Task: estimate the PBE result for BaCsSb4 (Pm, no. 6) (under biaxial strain of +1% in the (100) plane, other dimensions fixed).
Answer: avg. NN distance rNN 3.190 Å, min. Ba–1NN distance 3.522 Å and d_max from Ba to its first coordination shell 4.359 Å

Task: estimate the PBE result for HfSiO4 (Cmmm) (+2.4% biaxial strain in the (001) plane, other dimensions held).
Answer: avg. NN distance rNN 1.897 Å, min. Hf–1NN distance 2.067 Å and d_max from Hf to its first coordination shell 2.178 Å

Task: estimate the PBE+D3(BJ) result for 1T-HfS2 (P-3m1) (-3% biaxial strain in the (0001) plane, other dimensions held).
Answer: avg. NN distance rNN 2.518 Å, min. Hf–1NN distance 2.518 Å and d_max from Hf to its first coordination shell 2.518 Å

Q: What does PBE give for BFe2Sb (P2_1, no. 4) (under biaxial strain of +2.25% in the (001) plane, other dimensions fixed)?
A: The avg. NN distance rNN is 2.176 Å, the min. Fe–1NN distance is 1.975 Å and the d_max from Fe to its first coordination shell is 2.216 Å.

Q: What does PBEsol give for Al2InN4Y (P2/m, no. 10) (same cell size and shape as YSc2InN4)?
A: The avg. NN distance rNN is 2.241 Å and the mean distance d_avg of the 6 nearest atoms from the Al site is 2.210 Å.

Q: What does PBEsol give for Al2As3In (P3m1, no. 156) (same cell size and shape as GaAl2As3)?
A: The avg. NN distance rNN is 2.424 Å and the mean distance d_avg of the 4 nearest atoms from the In site is 2.533 Å.

Task: estimate the LDA result for 21R-silicon carbide (under biaxial strain of +1.5% in the (11-20) plane, other dimensions fixed).
Answer: avg. NN distance rNN 1.892 Å, min. Si–1NN distance 1.891 Å and d_max from Si to its first coordination shell 1.912 Å

Task: estimate the PBEsol result for MoSi6W2 (C2/m, no. 12) (under biaxial strain of +1% in the (001) plane, other dimensions fixed).
Answer: avg. NN distance rNN 2.599 Å, min. W–1NN distance 2.609 Å and d_max from W to its first coordination shell 2.638 Å

Task: estimate the PBEsol result for Al2NP (R3m, no. 160) (under biaxial strain of +2.4% in the (0001) plane, other dimensions fixed).
Answer: avg. NN distance rNN 2.050 Å, min. P–1NN distance 2.277 Å and d_max from P to its first coordination shell 2.365 Å

Task: estimate the PBEsol result for Hf2NbO8Zr (Amm2, no. 38) (+1.5% shear deformation between [001] and [010]).
Answer: avg. NN distance rNN 2.051 Å, min. Hf–1NN distance 2.045 Å and d_max from Hf to its first coordination shell 2.459 Å

Q: What does PBE give for an isolated sheet of ordered Sb2Se0.5Te2.5 (+2% in-plane biaxial strain)?
A: The avg. NN distance rNN is 3.045 Å, the thickness d from the bottommost to the topmost atom is 7.255 Å, the min. Se–1NN distance is 3.078 Å and the d_max from Se to its first coordination shell is 3.131 Å.

Q: What does PBE give for an isolated sheet of Mo2S3Se3Ti?
A: The avg. NN distance rNN is 2.459 Å, the thickness d from the bottommost to the topmost atom is 3.198 Å, the a-axis lattice constant is 5.725 Å and the mean distance d_avg of the 6 nearest atoms from the Mo site is 2.498 Å.

Q: What does PBE give for CHf2N2Ti (Imm2, no. 44) (same cell size and shape as Hf2ZrCN2)?
A: The avg. NN distance rNN is 2.262 Å and the mean distance d_avg of the 6 nearest atoms from the Ti site is 2.294 Å.

Q: What does PBE give for FeLuPt (Imma, no. 74) (same cell size and shape as GdFePt)?
A: The avg. NN distance rNN is 2.751 Å and the mean distance d_avg of the 16 nearest atoms from the Lu site is 3.168 Å.

Q: What does r²SCAN give for CNNbV (R3m, no. 160) (under biaxial strain of -2.4% in the (0001) plane, other dimensions fixed)?
A: The avg. NN distance rNN is 2.076 Å, the min. V–1NN distance is 1.998 Å and the d_max from V to its first coordination shell is 2.162 Å.

Task: estimate the r²SCAN result for IrRe3 (I4/mmm, no. 139) (under biaxial strain of +2% in the (001) plane, other dimensions fixed).
Answer: avg. NN distance rNN 2.768 Å, min. Ir–1NN distance 2.768 Å and d_max from Ir to its first coordination shell 2.795 Å